Simulation summary

r²SCAN run on orthorhombic CaCl2 (Pnnm) finished: ρ_calc = 2.19 g/cm^3, E_hull (compound itself excluded from the hull) = -252 meV atom⁻¹, cohesive energy Ec = 4.30 eV/atom [experiment: density = 2.15 g/cm³ (hydrophilite), cohesive energy = 1217.4 kJ/mol, or 4.2058 eV per atom (298 K, enthalpy of atomisation at 298.15 K)]
r2SCAN+rVV10 run on Sr8Bi5As (I-4) finished: formation energy from the elements = -1.13 eV/atom